DFT results

At the r2SCAN level, Bi on the S site (next to 3 Pt) in a sheet of Pt₃S₂Se₆V (1 in every 6 substituted) shows a total spin moment m_s of the cell of 2.029 Bohr magnetons and a largest single-site spin moment (m_max) of 1.207 Bohr magnetons.
According to r2SCAN+D3(BJ), neutral Ga on the Rh site (site 3 of 3) in monoclinic GaRh₅Y₆ (space group C2/m, #12) (24-atom supercell) has a density of electronic states g(E) within roughly 0.4 eV on either side of the Fermi level of 0.521 states/eV per atom.
At the LDA level, Sn on the Pd site (site 1 of 4) in keithconnite (Pd₂₀Te₇) (1 in every 20 substituted) shows a density of electronic states g(E) within roughly 0.4 eV on either side of the Fermi level of 0.496 states/eV per atom.
At the HSE06 level, the (11-20) surface of Ba2Pt6AlP (space group R-3m) (13.1 Å film) shows an electron work function of 4.26 eV.
At the LDA level, In3Ga2P5 (space group C2) shows a directional harmonic mean hole mass ⟨1/m_h*⟩⁻¹ of 0.152 mₑ.
At the vdW-DF-cx level, Ga substituting for Cd in chalcopyrite CdSiAs2 (space group I-42d) (1 in 10) (remark: doubtful: it includes the strain energy of another functional's geometry) shows a substitution energy of 0.55 eV.
At the BEEF-vdW level, rhombohedral Fe₃Hf₂V₃W₂Zr₂ (space group R3m, #160) shows a density of electronic states g(E) within roughly 0.4 eV on either side of the Fermi level of 1.182 states/eV per atom, a spin polarization near E_F of 1.68 % and a largest single-site spin moment (m_max) of 1.717 Bohr magnetons.
According to r2SCAN, K2PtTeSe (space group C2/m) has a directional harmonic mean hole mass ⟨1/m_h*⟩⁻¹ of 1.343 mₑ and a mixing enthalpy with respect to Immm K₂PtTe₂ and Immm K₂PtSe₂ of 16.58 meV/atom.
According to r2SCAN, monoclinic BiLa₃NP (110) (space group P2₁/m, #11) (slab thickness = 7.7 Å) has an E_surf of 0.76 J m⁻².
According to HSE06, tetragonal RhTa₂Zr₂ (space group I4/mmm, #139) (remark: doubtful: it includes the strain energy of another functional's geometry) has a ΔH_f of -0.38 eV atom⁻¹.
According to vdW-DF-cx, monoclinic Br₄Cl₂HfIn₂ (001) (space group C2/m, #12) (slab thickness = 6.0 Å) has a conduction band minimum below the vacuum level of 3.72 eV.
According to HSE06, cubic BaBi₃ (311) (space group Pm-3m, #221) (slab thickness = 9.1 Å) has a computed energy gap of 0.00 eV.